An ordered monolayer of the thiol C11H25NS (R-SH → RS* + H*, R = 11-aminoundecyl, H* on a surface anion) on bare monoclinic ZrO2(-111) was studied in r2SCAN+rVV10 on rev-vdW-DF2 geometries (remark: this kind of calculation missed its lab check; at one density or more, protons moved, so the layer isn't quite the equation's product), where its surface coverage giving the lowest energy per molecule, out of 2.25 and 4.51 equals 2.25 molecules/nm². An ordered monolayer of the thiol C11H24S (R-SH → RS* + H*, R = undecyl, H* on a surface anion) on wurtzite ZnO, clean (10-10) surface was studied in BEEF-vdW on rev-vdW-DF2 geometries (remark: this kind of calculation missed its lab check), where its packing density with the lowest energy per molecule among 2.98, 3.98 and 4.47 equals 2.98 molecules/nm². Within rev-vdW-DF2, an ordered monolayer of the amine C10H6F17N (R-NH2 → RNH2*, R = 1H,1H,2H,2H-perfluorodecyl) on bare tetragonal SrTiO3(001), TiO2-ended (remark: this kind of calculation missed its lab check) is found to have a packing density with the lowest energy per molecule among 1.65, 2.2 and 3.3 of 1.65 molecules/nm². Within rev-vdW-DF2, an ordered monolayer of the aminosilane C10H17NSi (O-H* + R-SiMe2(NMe2) → O-SiMe2R* + HNMe2, R = phenyl) on hydroxylated rutile SnO2(110), with 4.7 terminal OH and 4.7 bridging OH per nm² (remark: this kind of calculation missed its lab check; sensitive to the slab's thickness) is found to have a surface coverage giving the lowest energy per molecule, out of 2.33 and 3.11 of 2.33 molecules/nm². An ordered monolayer of the carboxylic acid C12H24O3 (R-COOH → RCOO* + ½ H2, R = 11-hydroxyundecyl) on pristine (110) face of NiAl was studied in optB88-vdW on rev-vdW-DF2 geometries (remark: this kind of calculation missed its lab check), where its surface coverage giving the lowest energy per molecule, out of 3.46 and 4.33 equals 4.33 molecules/nm². Within r2SCAN+rVV10 on rev-vdW-DF2 geometries, an ordered monolayer of the sulfonic acid C10H5F17O3S (R-SO3H → RSO3* + H*, R = 1H,1H,2H,2H-perfluorodecyl, H* on a surface anion) on bare MgO(100) (remark: this kind of calculation missed its lab check) is found to have a packing density with the lowest energy per molecule among 2.84, 3.25 and 3.79 of 3.79 molecules/nm². An ordered monolayer of the phosphonic acid C12H27O3P (R-PO(OH)2 → RPO3H* + ½ H2, R = dodecyl) on (10-10) face of bare ruthenium was studied in BEEF-vdW on rev-vdW-DF2 geometries (remark: this kind of calculation missed its lab check), where its surface coverage giving the lowest energy per molecule, out of 3.49 and 4.36 equals 4.36 molecules/nm². Within rev-vdW-DF2, an ordered monolayer of the sulfonic acid C18H38O3S (R-SO3H → RSO3* + ½ H2, R = octadecyl) on (111) face of bare silver (remark: this kind of calculation missed its lab check) is found to have a packing density with the lowest energy per molecule among 3.47, 3.97 and 4.63 of 4.63 molecules/nm².